Computed values

With rVV10, we obtain for TaSn$_{2}$S$_{2}$Se$_{4}$ [P3m1, #156] a density of states within about 0.2 eV of the Fermi level of 0.320 states/eV per atom, a shear modulus (Hill average) of 20.09 GPa, a Young's modulus (Hill average) of 51.11 GPa, an elastic constant C11 of 109.6 GPa, an elastic constant C12 of 32.69 GPa and an elastic constant C13 of 15.34 GPa.

Calculations on intermetallic BaPt$_{5}$ [P6/mmm, #191] with PBEsol (remark: doubtful) yield a density of states within about 0.2 eV of the Fermi level of 0.708 states/eV per atom.